* IrSnSe4 in C2/m, #12, two-dimensional crystal, 1 layer thick: rVV10 formation enthalpy -0.15 eV per atom
* TlCdSbCl6 in P312, #149: PET-OMat-S (machine-learned potential) formation enthalpy -1.18 eV per atom
* PtSbSe in P213: DFT-PBEsol formation enthalpy -0.45 eV per atom
* MgAg4Al2 in R-3m, #166: DFT-PBEsol formation enthalpy -0.08 eV per atom
* NaHgPS4 in I-4, #82: DFT-HSE06 (remark: doubtful: it includes the strain energy of another functional's geometry) formation enthalpy -0.54 eV per atom
* Y5ScAl4 in P4/mmm, #123: DFT-PBEsol formation enthalpy -0.34 eV per atom
* Nb5Sn in Cmmm, #65: r2SCAN+SOC (remark: doubtful: it includes the strain energy of another functional's geometry) formation enthalpy -0.13 eV per atom
* NbMoS2Se2 in Cm, sheet, 1 layer: r2SCAN+D3(BJ) formation enthalpy -0.91 eV per atom
* Hf2Pt2InSb in I-42d, #122: DFT-HSE06 (remark: doubtful: it includes the strain energy of another functional's geometry) formation enthalpy -1.11 eV per atom
* VFePtPd in I-4m2: r2SCAN+rVV10 (remark: doubtful: it includes the strain energy of another functional's geometry) formation enthalpy -0.34 eV per atom
* SrAl2S4 in I422: PET-OMat-S (machine-learned potential) formation enthalpy -1.45 eV per atom
* Ba3Al2SnO9 in P-3m1: DFT-PBEsol formation enthalpy -2.54 eV per atom
* Zr4Ta2SiC4 in C2/m: MACE-MPA-0 (machine-learned potential) formation enthalpy -0.58 eV per atom
* Mg2Pt4Pd2B in I4/mmm, #139: DFT-PBEsol formation enthalpy -0.66 eV per atom
* V5InB2 in Immm, #71: vdW-DF2 formation enthalpy -0.10 eV per atom
* Ba2Mg6Ge3 in P-62m: SCAN+rVV10 (remark: doubtful: it includes the strain energy of another functional's geometry) formation enthalpy -0.38 eV per atom